First-principles data

rhombohedral Cs3La3PuTe8 (space group R-3m) / r2SCAN+rVV10 / number of electrons in occupied 5p states per Cs atom: 6.0 / Cs 5p-band center vs. VBM (occupied states): -8.21 eV / number of electrons in occupied 5d states per La atom: 1.8 / number of electrons in occupied 4f states per La atom: 0.2 / La 4f-band center vs. VBM (occupied states): -0.66 eV / number of electrons in occupied 6d states per Pu atom: 2.4
orthorhombic Hf2RhIr (space group Cmcm) / r2SCAN / real part ε_1 of the complex permittivity for 633 nm light: 2.2 / ε_2 at 633 nm: 21
monoclinic Ba2Au2Sb (space group C2/m) / r2SCAN+rVV10 / CIE L*: 70 / CIELAB a*: -1 / CIE b*: 0.00 / CIELAB chroma C*: 1
tetragonal Sm9Ga4 (space group I4/m) / r2SCAN / number of interstitial electrons per formula unit: 0.25
orthorhombic Ag3CrCl8 (space group C222) / r2SCAN+U+rVV10 / μ_Cr: 2.72 Bohr magnetons
monoclinic ZrP2Se (space group Pm) / r2SCAN+rVV10 / volume-normalised absorption cross-section of a small spherical particle in water over 400–700 nm: 8.7 μm²/μm³ / volume-normalised absorption cross-section of a small spherical particle in water over 700–1350 nm: 2.2 μm²/μm³
orthorhombic PbGdAuTe3 (space group Cmcm) / r2SCAN+rVV10 / number of electrons in occupied 5d states per Au atom: 9.7 / Au 5d-band center vs. VBM (occupied states): -4.42 eV / number of electrons in occupied 5s states per Te atom: 1.8 / Te 5s-band center vs. VBM (occupied states): -11.31 eV / number of electrons in occupied 5p states per Te atom: 4.5 / Te 5p-band center vs. VBM (occupied states): -2.73 eV
monoclinic K2Pt(CN)4Br2 (space group P21/c) / r2SCAN / principal EFG component V_zz at the K site: 1.09 ×10²¹ V/m² / K-site field-gradient asymmetry parameter: 0.18 / absolute value of the nuclear quadrupole coupling constant of potassium: 1.58 MHz / highest zero-field quadrupole resonance frequency of the K nuclei: 0.797 MHz / principal EFG component V_zz at the Br site: 69.0 ×10²¹ V/m² / Br-site field-gradient asymmetry parameter: 0.06
KLiPaS3 (space group P21/m) / HSE06 / computed minimum direct band gap: 2.11 eV
tetragonal Th2Pd2In (space group P4/mbm) / r2SCAN / DOS(E_F): 0.70 per eV per atom
rhombohedral CoPt2Sn4 (space group R-3m) / r2SCAN / mean atomic volume: 20.5 Å3/atom
orthorhombic LaScTe3 (space group Pnma) / r2SCAN+rVV10 / Te 5s-band center vs. VBM (occupied states): -11.17 eV / number of electrons in occupied 5p states per Te atom: 4.6 / Te 5p-band center vs. VBM (occupied states): -2.79 eV
Ni2MnPtO8 (space group P2/m) / r2SCAN+U / μ_Ni: 1.01 Bohr magnetons / μ_Mn: 2.73 Bohr magnetons / μ_Pt: -0.32 Bohr magnetons
orthorhombic BaErCuS3 (space group Cmcm) / r2SCAN / hole effective mass along the a axis: 0.51 m₀ / m_h* along c: 1.5 m₀ / hole effective mass along [010]: 2.3 m₀
tetragonal La5InSe8 (space group I-4) / r2SCAN+rVV10 / distance between the nearest lanthanum and selenium atoms: 3.01 Å / distance between the nearest indium and selenium atoms: 3.16 Å
tetragonal BaSc2Sb2 (space group I4/mmm) / r2SCAN+rVV10 / imaginary part of the interband dielectric function at 0.5 eV: 9.6 / imaginary part of the interband dielectric function at 0.75 eV: 6.7 / imaginary part of the interband dielectric function at 1 eV: 3.7 / imaginary part of the interband dielectric function at 1.25 eV: 3.5 / imaginary part of the interband dielectric function at 1.5 eV: 5.0 / imaginary part of the interband dielectric function at 2 eV: 9.6
orthorhombic PbGa2O5 (space group Cmcm) / r2SCAN / number of electrons in occupied 4p states per Ga atom: 0.7 / Ga 4p-band center vs. VBM (occupied states): -3.11 eV / number of electrons in occupied 2p states per O atom: 4.9 / O 2p-band center vs. VBM (occupied states): -2.08 eV
tetragonal SrFeIrAs2 (space group I-4m2) / r2SCAN / intraband plasma frequency: 1.91 eV / Fermi velocity v_F (rms): 2.14 ×10⁵ m/s / ρ_0λ product: 32.9 ×10⁻¹⁶ Ω m² / ħω_p,min: 1.82 eV / ħω_p (max): 2.07 eV / ρλ product along the best axis: 30.0 ×10⁻¹⁶ Ω m²
monoclinic TlCdCl2F (space group P21/m) / r2SCAN+rVV10 shifted to the HSE06 gap / refractive index in the long-wavelength limit: 1.88 / electronic dielectric constant: 3.54 / RI at 589 nm: 1.92 / zero-frequency electronic birefringence Δn(0): 0.051 / birefringence Δn at 589 nm: 0.057 / Abbe's number: 29
tetragonal BiAsO4 (space group I41/amd) / r2SCAN shifted to the HSE06 gap+SOC / direct absorption onset at α = 1 μm⁻¹: 4.13 eV / computed onset energy in excess of the band gap E_g: 0.06 eV / direct absorption onset at α = 10 μm⁻¹: 4.33 eV / direct absorption coefficient at 589 nm: 0.00 per μm / η_max of an ideal 0.5 μm thick solar cell (direct transitions only): 0.0 %
LaCrZr2N4 (space group Cmcm) / r2SCAN / distance between the nearest chromium and nitrogen atoms: 1.89 Å / distance between the nearest zirconium and nitrogen atoms: 2.13 Å / distance between the nearest lanthanum and nitrogen atoms: 2.54 Å
tetragonal CaY2In2 (space group P4/mbm) / r2SCAN / intraband plasma frequency: 2.65 eV / Fermi velocity v_F (rms): 3.76 ×10⁵ m/s / ρ_0λ product: 28.8 ×10⁻¹⁶ Ω m² / ħω_p,min: 1.74 eV / ħω_p (max): 3.86 eV / ρλ product along the best axis: 14.7 ×10⁻¹⁶ Ω m²
V3P (space group P42/n) / r2SCAN / mean atomic volume: 12.7 Å3/atom
C18H18ClN3O4 (space group P1) / r2SCAN+rVV10 / conduction-band effective mass: 9.20 m₀
orthorhombic Sc2RhB6 (space group Pbam) / r2SCAN / heat of formation: -0.79 eV/atom
Co2NiInC (space group P4/mmm) / r2SCAN / number of electrons in occupied 3d states per Co atom: 7.8 / barycentre of the filled part of the Co 3d band referenced to the Fermi energy: -2.24 eV / number of electrons in occupied 3d states per Ni atom: 8.7 / barycentre of the filled part of the Ni 3d band referenced to the Fermi energy: -2.42 eV / number of electrons in occupied 5s states per In atom: 1.2 / barycentre of the filled part of the In 5s band referenced to the Fermi energy: -7.17 eV
tetragonal LiTl2MnF6 (space group I4/mmm) / r2SCAN+U shifted to the HSE06 gap / refractive index for 589 nm light polarised normal to the c axis: 1.85 / refractive index for 589 nm light polarised parallel to the c-axis: 1.77
tetragonal Mg3InGa12 (space group P4/mmm) / r2SCAN / computed energy band gap: 0.00 eV
monoclinic La2Cu2O5 (space group Cc) / r2SCAN+U / number of electrons in occupied 5d states per La atom: 1.2 / La 5d-band center vs. VBM (occupied states): -3.17 eV / number of electrons in occupied 4f states per La atom: 0.2 / La 4f-band center vs. VBM (occupied states): -2.19 eV / number of electrons in occupied 3d states per Cu atom: 9.2 / Cu 3d-band center vs. VBM (occupied states): -3.58 eV
trigonal Sr3MnSb2O9 (space group P-3m1) / r2SCAN+U / partial DOS of Sr 4d states at E_F per eV and Sr atom: 0.00 / partial DOS of Mn 3d states at E_F per eV and Mn atom: 0.12 / partial DOS of Sb 5s states at E_F per eV and Sb atom: 0.005 / partial DOS of Sb 5p states at E_F per eV and Sb atom: 0.003 / partial DOS of O 2p states at E_F per eV and O atom: 0.009
AlSiAsS (space group P3m1) / r2SCAN+rVV10 / bandgap pressure coefficient α_P: -296 meV/GPa / computed ∂E_g/∂(ln V): 7.30 eV / computed derivative of the smallest direct gap with respect to ln V: 2.49 eV / modulus of hydrostatic compression: 24.6 GPa
ZrCuGa2 (space group P4/mmm) / r2SCAN / intraband plasma frequency: 5.04 eV / Fermi velocity v_F (rms): 6.88 ×10⁵ m/s / ρ_0λ product: 14.6 ×10⁻¹⁶ Ω m² / ħω_p,min: 4.75 eV / ħω_p (max): 5.58 eV / ρλ product along the best axis: 11.4 ×10⁻¹⁶ Ω m²